Computed values

PBEsol run on Co3NiPt4 (P1, No. 1) finished: mean density of states in a window of roughly ±0.4 eV centred on EF = 1.175 states/eV per atom, spin polarisation in the vicinity of the Fermi level = -50.09 %, largest atomic spin magnetic moment = 1.901 μB, mixing enthalpy with respect to C2/m NiPt and C2/m CoPt = -0.975 meV per atom
LDA run on NbVP (P31m, No. 157), Mo dopant on a vanadium site (Mo_{V}), 1 in every 9 substituted finished: mean density of states in a window of roughly ±0.4 eV centred on EF = 0.581 states/eV per atom
HSE06 run on SrLaPt2P2 (P-3m1, No. 164) finished: mean density of states in a window of roughly ±0.4 eV centred on EF = 0.207 states/eV per atom
HSE06 run on L10 manganese aluminum, Ir dopant on a Mn site (Ir_{Mn}), 1 in every 16 substituted finished: mean density of states in a window of roughly ±0.4 eV centred on EF = 0.355 states/eV per atom, spin polarisation in the vicinity of the Fermi level = -41.65 %, net spin magnetic moment per cell = 54.59 μB, largest atomic spin magnetic moment = 4.026 μB
HSE03 run on HfTaSn2S8 (C2/m, No. 12), Al dopant on a Sn site (Al_{Sn}), 1 in every 4 substituted finished: mean density of states in a window of roughly ±0.4 eV centred on EF = 0.239 states/eV per atom
r2SCAN run on Mg2FeO4 (I41/amd, No. 141), Co dopant on a Mg site (Co_{Mg}), 1 in every 8 substituted (remark: doubtful) finished: mean density of states in a window of roughly ±0.4 eV centred on EF = 0.319 states/eV per atom, spin polarisation in the vicinity of the Fermi level = 99.64 %, net spin magnetic moment per cell = 17 μB, largest atomic spin magnetic moment = 3.582 μB
HSE06 run on LaPt4Ag (F-43m, No. 216) finished: mean density of states in a window of roughly ±0.4 eV centred on EF = 0.488 states/eV per atom
GAM run on TiMo8 (I4/mmm), neutral H interstitial, 27-atom cell finished: mean density of states in a window of roughly ±0.4 eV centred on EF = 0.523 states/eV per atom
LDA run on HfPd5Cu2 (C2/m, No. 12), neutral Hf vacancy (V_{Hf}), simulation box of 32 atoms finished: mean density of states in a window of roughly ±0.4 eV centred on EF = 0.778 states/eV per atom
r2SCAN run on LaPt2Zn4 (P42/mnm, No. 136) finished: mean density of states in a window of roughly ±0.4 eV centred on EF = 0.365 states/eV per atom
PBEsol run on MgCd2Y3Au2Ag (Amm2, No. 38) finished: mean density of states in a window of roughly ±0.4 eV centred on EF = 0.681 states/eV per atom, maximum phonon frequency at Γ (simulation cell) = 253.2 cm⁻¹, mixing enthalpy with respect to P-62m Mg3Y3Au2Ag and P-62m Cd3Y3Au2Ag = -9.838 meV per atom
r²SCAN+rVV10+SOC run on HfV6Sn6 (P6/mmm, No. 191) finished: mean density of states in a window of roughly ±0.4 eV centred on EF = 0.576 states/eV per atom
HSE06 run on LaUW2B8 (Amm2, No. 38) finished: mean density of states in a window of roughly ±0.4 eV centred on EF = 0.192 states/eV per atom, spin polarisation in the vicinity of the Fermi level = -0.58 %, largest atomic spin magnetic moment = 1.590 μB
r²SCAN+rVV10 run on Y4FeGe8 (Pmm2) finished: mean density of states in a window of roughly ±0.4 eV centred on EF = 0.412 states/eV per atom, spin polarisation in the vicinity of the Fermi level = -15.93 %, largest atomic spin magnetic moment = 2.134 μB
r2SCAN run on La8Sb2Se5S (Cm, No. 8), dopants far apart finished: mean density of states in a window of roughly ±0.4 eV centred on EF = 0.566 states/eV per atom, pair association energy (negative favors association) = 0.032 eV
PBEsol run on Ba2Zn3Ga4Sn (P-4m2, No. 115), neutral Ga vacancy (V_{Ga}) (site 1 of 3), simulation box of 30 atoms finished: mean density of states in a window of roughly ±0.4 eV centred on EF = 0.370 states/eV per atom
BEEF-vdW run on Hf2Nb4CN5 (P3m1, No. 156) finished: mean density of states in a window of roughly ±0.4 eV centred on EF = 0.322 states/eV per atom
revTPSS run on NbWMo2Si2Ge6 (Imm2, No. 44) finished: mean density of states in a window of roughly ±0.4 eV centred on EF = 0.293 states/eV per atom
PBEsol+SOC run on A15 V3Pt, Hf dopant on a vanadium site (Hf_{V}), dopant: Hf, 16.7% finished: mean density of states in a window of roughly ±0.4 eV centred on EF = 1.160 states/eV per atom
HSE06 run on W3Mo (Fm-3m, No. 225) (remark: doubtful) finished: mean density of states in a window of roughly ±0.4 eV centred on EF = 0.383 states/eV per atom
r2SCAN run on mitrofanovite Pt3Te4 (R-3m), V substituting for Pt (next to 3 Pt and 3 Te), 1 in 12 finished: mean density of states in a window of roughly ±0.4 eV centred on EF = 0.344 states/eV per atom
HSE03 run on RuNi3Al4 (Cmmm, No. 65) finished: mean density of states in a window of roughly ±0.4 eV centred on EF = 0.330 states/eV per atom
r²SCAN+SOC run on Sc3Pt2Ag3 (P31m, No. 157), neutral interstitial N (N_{i}), simulation box of 24 atoms finished: mean density of states in a window of roughly ±0.4 eV centred on EF = 0.483 states/eV per atom
r²SCAN+SOC run on Ba2Sc2Sb2P (I4/mmm, No. 139), neutral Sc-on-Sb antisite defect (Sc_{Sb}), simulation box of 35 atoms finished: mean density of states in a window of roughly ±0.4 eV centred on EF = 0.848 states/eV per atom